Calculated properties

With r²SCAN, we obtain for SrAg<sub>2</sub>SnS<sub>4</sub> (I222) a net magnetization of 0.00 Bohr magnetons per atom.

Calculations on the (100) surface plane of NbTe<sub>4</sub> (P4/mcc) with BEEF-vdW, on RPBE's structures yield a H adsorption energy (BEEF-vdW) of 0.41 eV, a S adsorption energy (BEEF-vdW) of 0.55 eV and a hydrogen adsorption energy minus sulfur adsorption energy with the BEEF-vdW functional of -0.14 eV.